When Na2ClBr in R-3m (+2% biaxial strain in the (10-10) plane, other dimensions held) is calculated with GGA-PBEsol, the calculated electronic band gap is 3.89 eV.